r2SCAN meta-GGA run on Sc2YAlN4 in P3m1 finished: hole eff. mass (directional harmonic avg.) = 0.715 m0
TPSS run on K2MoF5 in P4/mmm (remark: not the ground state; doubtful) finished: hole eff. mass (directional harmonic avg.) = 2.876 m0
v2-sregTM run on KGeTaO5 in C2/c finished: hole eff. mass (directional harmonic avg.) = 2.438 m0
r2SCAN meta-GGA run on SrAg2PbCl6 in R-3 (remark: doubtful) finished: hole eff. mass (directional harmonic avg.) = 2.664 m0
r2SCAN+D3(BJ)-ATM run on In3Ga2AlP6 in C222 finished: hole eff. mass (directional harmonic avg.) = 0.235 m0
r2SCAN meta-GGA run on NaBaBi in P4/nmm finished: hole eff. mass (directional harmonic avg.) = 0.287 m0
DFT (PBEsol) run on ordered FrAu3Se0.5S1.5 in Cm finished: hole eff. mass (directional harmonic avg.) = 0.459 m0, G_H = 5.23 GPa, Hill-averaged Young's modulus = 13.65 GPa, highest zone-center phonon frequency of the computed cell = 338.6 1/cm, mixing enthalpy with respect to P-3m1 FrAu3Se2 and P-3m1 FrAu3S2 = 0.737 meV atom⁻¹, Poisson's ratio ν_H in the Hill approximation = 0.305
DFT (PBEsol) run on LiZrRuSb in F-43m finished: hole eff. mass (directional harmonic avg.) = 0.654 m0, G_H = 74.49 GPa, Hill-averaged Young's modulus = 191.3 GPa, single-crystal elastic constant C11 = 218.5 GPa, single-crystal elastic constant C12 = 112.2 GPa
DFT-LDA run on ordered Cs0.5Rb0.5ZnP in P-3m1 finished: hole eff. mass (directional harmonic avg.) = 0.157 m0
r2SCAN meta-GGA run on ordered PbZnS0.5Se1.5 in Pm (remark: doubtful: it relaxed to a cell whose proportions differ from the given one's by over 8%) finished: hole eff. mass (directional harmonic avg.) = 0.380 m0
AM05 run on HgTlAlSeTe3 in P1 finished: hole eff. mass (directional harmonic avg.) = 0.139 m0
PBEsol+D3 run on NaLiCdSnS3Se in P1 (remark: doubtful) finished: hole eff. mass (directional harmonic avg.) = 1.586 m0